L12 Ni3Fe(311) surface, 6.3 Å thin film | HSE06 (remark: doubtful: the run may have ended in a false, metastable or unconverged electronic or spin state) | density of states within about 0.2 eV of the Fermi level: 0.228 states/eV per atom | spin polarisation near the Fermi level: -12.69 % | largest spin moment on one atom: 3.487 μB
Zr6N (space group P-31m, trigonal) | BEEF-vdW | energy of formation: -0.50 eV/atom
Y2CuTe(100) surface (space group Cmcm, orthorhombic), 8.1 Å thin film | r2SCAN+SOC (remark: doubtful: it includes the strain energy of another functional's geometry) | surface energy: 0.98 J/m2
CdIn4Sb4S(11-20) surface (space group R3m, rhombohedral), 6.8 Å thin film | PBEsol | surface energy: 0.41 J/m2
TaV3Mo4 (space group Pmmm), W substituting for V (site 1 of 2), 1 in 12 | PET-OMat-S (machine-learned potential) | substitution energy: 0.00 eV
orthorhombic ZnSiN2 (space group Pna21), Co substituting for Zn, 1 in 8 | HISS | calculated widest gap near the Fermi level: 5.383 eV | calculated gap between filled and empty levels: 5.383 eV | net spin moment of the cell: 3 μB | largest spin moment on one atom: 2.587 μB
Ba6PtS5 (space group C2/m) | rMS-RPBEl | calculated widest gap near the Fermi level: 2.870 eV | calculated gap between filled and empty levels: 2.870 eV
Ta2O5 (space group Cmmm, orthorhombic), Cr_Ta, substituted fraction x = 1/8 | HLE17 | calculated gap between filled and empty levels: 0.553 eV
Co2PtPd(100) surface (space group P4/nmm, tetragonal), 5.3 Å thin film | HSE06 (remark: doubtful) | work function: 4.70 eV
Ba3Sr3TiO8 (space group C2/m) | PBEsol (remark: doubtful: two programs disagree under PBEsol) | mean electron mass: 0.60 m_e
RhPd7 (space group Fm-3m, cubic) | PBEsol | density of states within about 0.4 eV of the Fermi level: 1.692 states/eV per atom
Ca4LuB3O10 (space group Cm, monoclinic), neutral V_B (site 2 of 2), relative to the pure elements, supercell of 36 atoms | r2SCAN+D4 | defect formation energy: 9.36 eV
Ga3AlP4 (space group I212121, orthorhombic), Pb_Al, substituted fraction x = 1/4 | optB88-vdW (remark: doubtful: it includes the strain energy of another functional's geometry) | substitution energy: 3.05 eV
SrCaMgAsSb(100) surface (space group Cmc21, orthorhombic), 9.0 Å thin film | r2SCAN | ionization energy: 3.80 eV
TiMoCN (space group P63mc, hexagonal), S_N, substituted fraction x = 1/8 | PBEsol | lattice constant a: 2.922 Å | lattice constant c: 11.17 Å | mean distance from the doped site to its 6 nearest neighbours: 2.339 Å | change in volume per atom: 3.107 %
Cd3ZnS2Te2 (space group P3m1, trigonal), neutral Cd_Te (next to 4 Cd), relative to the pure elements, supercell of 32 atoms | AM05 (remark: doubtful: it includes the strain energy of another functional's geometry) | defect formation energy: 2.64 eV
CaIn2 (space group P63/mmc, hexagonal) | PET-MAD-S 1.6 (machine-learned potential) | energy of formation: -0.58 eV/atom
reidite (ZrSiO4) (space group I41/a) | N12 | energy of formation: -3.12 eV/atom; vs measured: ZrSiO4 (zircon, I41/amd): formation enthalpy = -2033.4 kJ/mol (298 K)
SrSc2In3 (space group P4/mmm, tetragonal), neutral Sc_Sr, relative to the pure elements, supercell of 24 atoms | HSE06 (remark: doubtful: it includes the strain energy of another functional's geometry) | defect formation energy: 0.38 eV
ScGeTe4 (space group Cmc21, orthorhombic), sheet, 1-layer-thick film | rev-vdW-DF2 | density of states within about 0.2 eV of the Fermi level: 0.428 states/eV per atom
RuCoNi2(11-20) surface (space group P-6m2, hexagonal), 5.1 Å thin film | PBEsol | calculated band gap: 0.00 eV
In2Ga2AlN5 (space group Cm, monoclinic), C_N (next to 2 Ga and 2 In), substituted fraction x = 1/25 | r2SCAN+D3(BJ) | net spin moment of the cell: 1 μB | largest spin moment on one atom: 0.389 μB
CoPt3Ni4 (space group P4/mmm, tetragonal), Fe_Pt (site 1 of 2), 16.7% Fe doping | r2SCAN | density of states within about 0.4 eV of the Fermi level: 0.981 states/eV per atom | spin polarisation near the Fermi level: -60.66 % | net spin moment of the cell: 14.37 μB | largest spin moment on one atom: 3.253 μB
Hf2ZrTiSe8 (space group C2/m, monoclinic), sheet, 3-layer-thick film | GLLB-SC | calculated smallest direct gap: 0.629 eV
Mo2Re2S5Te2Se (space group Pm, monoclinic) | HSE06+D3(BJ) | volume: 18.2 Å³/atom
V (space group Im-3m, cubic) | r2SCAN-L | density of states within about 0.2 eV of the Fermi level: 1.793 states/eV per atom | mean Fermi velocity: 3.888 10⁵ m/s
Ba2CuZn(11-20) surface (space group R3m, rhombohedral), 6.7 Å thin film | vdW-DF | work function: 1.16 eV
HgGeTe (space group P3m1, trigonal), neutral V_Ge, relative to the pure elements, supercell of 27 atoms | HSE06 (remark: doubtful: it includes the strain energy of another functional's geometry) | defect formation energy: 0.41 eV
AgBO2(001) surface (space group C2/c, monoclinic), 7.6 Å thin film | HSE06 | electron affinity: 3.60 eV
YbIr, (110) film, slab thickness of about 12 Å | r2SCAN+SOC | density of states within about 0.2 eV of the Fermi level: 0.628 states/eV per atom
Pd4Ni2Ge2Si(010) surface (space group Amm2, orthorhombic), 10.9 Å thin film | LDA | density of states within about 0.2 eV of the Fermi level: 0.400 states/eV per atom
Nb4WSe10 (space group Cm, monoclinic), neutral V_Nb (site 4 of 4), relative to the pure elements, supercell of 45 atoms | HSE06 (remark: doubtful: it includes the strain energy of another functional's geometry) | defect formation energy: 5.41 eV